{"formula": "gaseous AsClBr", "case": "name: bromochloroarsenic", "xc": "r2SCAN-D4//ωB97X-D3(BJ)", "remark": "not checked against measurements; a ground state's spin is unsure", "electron affinity (adiabatic) [eV]": 1.68, "anion VDE [eV]": 1.79}
{"formula": "gaseous ZnH(vinyl)", "case": "name: hydrido(vinyl)zinc", "xc": "r2SCAN-D4//ωB97X-D3(BJ)", "remark": "not checked against measurements; more diffuse functions might bind the anion more; the ion is at best metastable", "electron affinity (adiabatic) [eV]": -0.25, "anion VDE [eV]": 0.33}
{"formula": "gaseous Sn(allyl)Me2", "case": "name: (allyl)dimethyltin", "xc": "ωB97M-V//ωB97X-D3(BJ)", "remark": "not checked against measurements", "electron affinity (adiabatic) [eV]": 1.77}
{"formula": "gaseous As", "case": "name: arsenic atom", "xc": "ωB97M-V//ωB97X-D3(BJ)", "remark": "not checked against measurements", "electron affinity (adiabatic) [eV]": 0.80}
{"formula": "gaseous GaMe2(OtBu)", "case": "name: (tert-butoxo)dimethylgallium", "xc": "PBE0-D3(BJ)//ωB97X-D3(BJ)", "remark": "not checked against measurements; the ion is at best metastable", "electron affinity (adiabatic) [eV]": 0.06, "anion VDE [eV]": 1.02}
{"formula": "gaseous CF3CHFCF3", "case": "name: 1,1,1,2,3,3,3-heptafluoropropane", "xc": "PBE0-D3(BJ)//ωB97X-D3(BJ)", "remark": "not checked against measurements", "electron affinity (adiabatic, anion much stretched) [eV]": 0.18, "negative-ion vertical detachment energy (ion considerably stretched) [eV]": 3.32}
{"formula": "gaseous PhCN", "case": "name: benzonitrile", "xc": "PBE0-D3(BJ)//ωB97X-D3(BJ)", "remark": "this method's mean absolute error is over its lab check's limit", "electron affinity (adiabatic) [eV]": 0.23}
{"formula": "gaseous iBu", "case": "name: isobutyl radical", "xc": "PBE0-D3(BJ)//ωB97X-D3(BJ)", "remark": "this method's mean absolute error is over its lab check's limit", "electron affinity (adiabatic) [eV]": -0.07}
{"formula": "gaseous YCl2(PH3)", "case": "name: dichloro(phosphine)yttrium", "xc": "ωB97M-V//ωB97X-D3(BJ)", "remark": "not checked against measurements; a ground state's spin is unsure", "AEA (anion consists of loosely bound fragments) [eV]": 1.27}
{"formula": "gaseous ZnMe(SiMe3)", "case": "name: methyl(trimethylsilyl)zinc", "xc": "r2SCAN-D4//ωB97X-D3(BJ)", "remark": "not checked against measurements; the ion is at best metastable", "electron affinity (adiabatic) [eV]": -0.17, "anion VDE [eV]": 0.36}
{"formula": "gaseous BCl3(NH3)", "case": "name: amminetrichloroboron", "xc": "CCSD(T)//ωB97X-D3(BJ)", "remark": "not checked against measurements; the ion is at best metastable; a dipole-bound anion wouldn't show in this basis", "AEA (anion consists of loosely bound fragments) [eV]": -0.24}
{"formula": "gaseous Rh(OMe)", "case": "name: methoxorhodium", "xc": "B2GP-PLYP-D3(BJ)//ωB97X-D3(BJ)", "remark": "not checked against measurements; a ground state's spin is unsure", "electron affinity (adiabatic) [eV]": 0.97}
{"formula": "gaseous Mo(tBu)Cl5", "case": "name: (tert-butyl)pentachloromolybdenum", "xc": "B2GP-PLYP-D3(BJ)//ωB97X-D3(BJ)", "remark": "not checked against measurements; lacks the spin-orbit correction; the neutral has a lower form", "AEA with rearrangement upon electron attachment [eV]": 3.47}
{"formula": "gaseous Al(iPr)3", "case": "name: triisopropylaluminium", "xc": "PBE0-D3(BJ)//ωB97X-D3(BJ)", "remark": "not checked against measurements", "electron affinity (adiabatic) [eV]": 0.30, "anion VDE [eV]": 0.96}
{"formula": "gaseous Mo(O2CH)2", "case": "name: bis(formato)molybdenum", "xc": "ωB97M-V//ωB97X-D3(BJ)", "remark": "not checked against measurements; a ground state's spin is unsure", "AEA with rearrangement upon electron attachment [eV]": 0.59, "vertical detachment energy of the isomerized anion [eV]": 2.57}
{"formula": "gaseous TaCl3(dmae)", "case": "name: trichloro(2-dimethylaminoethoxo)tantalum", "xc": "ωB97M-V//ωB97X-D3(BJ)", "remark": "not checked against measurements", "electron affinity (adiabatic) [eV]": 1.03}